a vacuum-separated Hf0.5Zr0.5O2 (100) slab containing 6 cation planes and constructed from the nonpolar orthorhombic structure (space group Pbcn) (indexing cell: 4.9 × 5.7 × 5.2 Å, cation order: alternating Hf/Zr planes, biaxial strain: -3%, adsorbates: none) was studied in r²SCAN+rVV10 (remark: not checked against measurements; it may have no barrier to the lower form; only metastable), where its spacing between cation layers 1 and 2 (counted from the face with the higher vacuum level) equals 2.709 Å, its spacing between cation layers 2 and 3 (counted from the face with the higher vacuum level) equals 2.523 Å, its spacing between cation layers 3 and 4 (counted from the face with the higher vacuum level) equals 2.528 Å, its spacing between cation layers 4 and 5 (counted from the face with the higher vacuum level) equals 2.634 Å and its spacing between cation layers 5 and 6 (counted from the face with the higher vacuum level) equals 2.224 Å.